First-principles data

With r2SCAN+U, we obtain for Mn1 O5 Te1 (P-1, triclinic) a computed E_gap of 1.38 eV.
Calculations on Ag2 Li7 P6 Y3 (P31m, trigonal) with r²SCAN yield a computed E_gap of 0.64 eV.
With r2SCAN+rVV10, we obtain for aluminium thiophosphate (P222, orthorhombic) a computed E_gap of 2.86 eV.
With HSE06, we obtain for ordered Ba0.5Ca0.5PSe3 (P21, monoclinic) a computed E_gap of 3.15 eV.